Zn-W codoped zincblende GaN with 6.25% and 2.08% of the cations replaced, respectively (fully relaxed Ga44Zn3WN48 supercell, one special quasi-random structure) was studied in DFT-r2SCAN (remark: not checked against measurements), where its energy relative to the wurtzite phase equals 3.2 meV per formula unit.
Ga-doped rocksalt Zn0.67Mg0.33O with Ga on 8.33% of cation sites and charge-compensating cation vacancies on 4.17% (fully relaxed Zn26Mg16Ga4O48 supercell, one special quasi-random structure) was studied in DFT-r2SCAN (remark: the same calculation in r2SCAN+rVV10 missed its lab check), where its energy relative to the wurtzite phase equals 13.8 meV per formula unit.